Computed values

compound & space group & method & logarithmic average phonon frequency ω_log in r2SCAN [meV] & r2SCAN London penetration depth λ_L in the clean limit [nm] & r2SCAN superconducting coherence length in the clean limit [nm] & Fermi-surface variation of the superconducting energy gap Δ calculated with r2SCAN [%] & λ⟨ω²⟩ (r2SCAN) [meV²] \\
\hline
La3Rh4Zn4 & Immm & r2SCAN meta-GGA & 7.6 & 72 & 262 & 30 & 65 \\